Simulation summary

1. Al diffusion along the Σ9 (221)[1-10] symmetric tilt grain boundary in fcc Rh: r2SCAN (remark: this method missed its lab check) Al_Rh–V_Rh pair migration barrier along [1-10] 0.92 eV, Al_Rh–V_Rh pair migration barrier along [11-4] 0.99 eV, Em^[1-10] (Al interstitial/interstitialcy) 0.76 eV, Em^[11-4] (Al interstitial/interstitialcy) 2.14 eV